compound, space group, theory, Reuss bulk modulus at 300 K by r2SCAN [GPa]
Li26AgBi9, #193, "r²SCAN+rVV10, Reuss's bound at 300 K", 25.1
Mn2BN, #187, "r²SCAN, Reuss's bound at 300 K", 327.8